First-principles data

Ag₂GeS₃ (Cc, No. 9)
functional: PBEsol
electron band mass: 0.09 m0

Y3PdZn2Al3 (P-62m)
functional: r²SCAN
volume per atom: 20.1 Å3/atom